Simulation summary

[DFT-HSE06] MgScAl3SiN6 (space group P21): calculated VBM–CBM gap = 3.69 eV